With DFT-PBEsol, we obtain for MgAl$_{2}$S$_{4}$ (No. 227) a K$_{0}$ of 85 GPa. Calculations on TiMoCo$_{6}$ (No. 187) with MACE-MPA-0 (machine-learned potential) yield a K$_{0}$ of 197 GPa.